{"formula": "ferroelectric orthorhombic hafnium(IV) oxide", "case": "Mg replacing Hf paired with Ta replacing Hf (Mg_{Hf}–Ta_{Hf}), charge -2, spin 1/2, about C1 symmetry, nucleus: O with 1 Ta at 2.03 Å and 2 Hf at 2.11 to 2.15 Å, 2.03 Å from the atom with the most spin", "xc": "DD-PBE0 on HSE06 geometries", "remark": "the electron may be partly the host's own", "¹⁷O isotropic hyperfine coupling constant [MHz]": 3.52, "anisotropic ¹⁷O hyperfine coupling constant b (A∥ = a + 2b) [MHz]": -4.37, "¹⁷O quadrupolar coupling constant CQ [MHz]": 2.49, "local spin population from Voronoi analysis [electrons]": 0.045}
{"formula": "theta-aluminum(III) oxide", "case": "Ga replacing Al paired with N replacing O (Ga_{Al}–N_{O}), charge 0, spin 1/2, on the Al site with 4 O at a mean 1.77 Å and the O site with 3 Al at a mean 1.79 Å, about C1 symmetry, nucleus: O with 3 Al at 1.75 to 1.88 Å, 2.72 Å from the atom with the most spin", "xc": "PBEsol on HSE06 geometries", "¹⁷O isotropic hyperfine coupling constant [MHz]": -1.41, "anisotropic ¹⁷O hyperfine coupling constant b (A∥ = a + 2b) [MHz]": -3.79, "¹⁷O quadrupolar coupling constant CQ [MHz]": 2.67, "local spin population from Voronoi analysis [electrons]": 0.021}